First-principles data

Formula	Symmetry	System	Functional	Remark	Surface energy [J/m²]
Ti6C2N(100) surface	P42/mnm	9.9 Å slab	LDA	doubtful: it includes the strain energy of another functional's geometry	3.2
Ti3Ir2NiIn2Al	Amm2	(010) surface, 19.0 Å film	r2SCAN-L	doubtful: it includes the strain energy of another functional's geometry	1.7
HfPdAs(10-10) surface	P-62m	23.0 Å slab	r2SCAN+SOC	doubtful: it includes the strain energy of another functional's geometry	1.6
Tl2PtCl5Br(100) surface	I4mm	10.4 Å slab	HSE06	-	0.1
Fe2Ga3(0001) surface	P-3m1	14.6 Å slab	PBEsol	-	1.9
La3IrNi2Zn3(10-10) surface	P-62m	6.2 Å slab	PBEsol	-	1.2
ZrPo(10-10) surface	P63/mmc	9.8 Å slab	PBEsol	-	0.8
LaAgF4(101) surface	P4/mmm	6.6 Å slab	vdW-DF-cx	doubtful: it includes the strain energy of another functional's geometry	0.5